* TaNbW2S8 (space group Pmm2): DFT-HSE06 computed energy gap including spin-orbit interaction 0.00 eV
* Cu2Au2Si (space group Fmm2): DFT-r2SCAN computed energy gap including spin-orbit interaction 0.00 eV
* YTeS (space group Immm): r2SCAN+rVV10 computed energy gap including spin-orbit interaction 0.00 eV
* BaPt2P2 (space group P4/nmm): DFT-r2SCAN computed energy gap including spin-orbit interaction 0.00 eV
* CeGdSi2I2 (space group P3m1): r2SCAN+rVV10 computed energy gap including spin-orbit interaction 0.00 eV
* Sr2PdAu4Ga3 (space group P-4m2): DFT-r2SCAN computed energy gap including spin-orbit interaction 0.00 eV
* PaCBr (space group C2/m): r2SCAN+rVV10 computed energy gap including spin-orbit interaction 0.00 eV
* Ag6AuS4 (space group Cm): DFT-r2SCAN computed energy gap including spin-orbit interaction 0.00 eV
* Ca2Ni4SnAs3 (space group P-4m2): DFT-r2SCAN computed energy gap including spin-orbit interaction 0.00 eV
* Sc4HfZr3 (space group Pmn2_1): DFT-r2SCAN computed energy gap including spin-orbit interaction 0.00 eV
* BaSbI (space group Cmcm): DFT-HSE06 computed energy gap including spin-orbit interaction 0.00 eV
* Sn4SbTe3 (space group I4/mmm): r2SCAN+rVV10 computed energy gap including spin-orbit interaction 0.00 eV
* Y2Pt5Si2 (space group P4/mmm): DFT-r2SCAN computed energy gap including spin-orbit interaction 0.00 eV
* Mg2IrSi2 (space group C2/m): DFT-r2SCAN computed energy gap including spin-orbit interaction 0.00 eV
* V2Ru5Ir (space group Amm2): DFT-r2SCAN computed energy gap including spin-orbit interaction 0.00 eV
* La6PtSe5 (space group C2/m): DFT-HSE06 computed energy gap including spin-orbit interaction 0.00 eV